Computed values

crystal; symmetry; lab value; theory; remark; result
CuAsF₄; #65; -; PBEsol; -; formation energy from the elements -1.50 eV/atom
perovskite LaNiO₃; #167; -; r²SCAN; -; net spin moment 0.20 μ_B/atom
nickeline (NiAs); #194; formation enthalpy = -72 kJ/mol (hexagonal, 298 K); LDA; -; formation energy from the elements -0.25 eV/atom
Si₂ZrO₆; #71; -; PBEsol; without LO-TO splitting; ω_max(Γ) 777 cm^-1